Within r2SCAN+rVV10, the etch step (*O)3Si(OH) + HCl(g) → (*O)2SiCl(OH) + *OH (HCl breaking the Si-O back bond) on α-cristobalite SiO2(101) with 4.9 single silanols per nm² (1.63 nm² cell) (remark: this method missed its lab check on barriers) is found to have an activation energy from the adsorbed state of 1.34 eV, an E_TS relative to the separated reactants of 0.91 eV, an energy barrier for the back reaction of 0.08 eV and a maximum energy climb along the reaction path, from any state to a later one of 1.34 eV.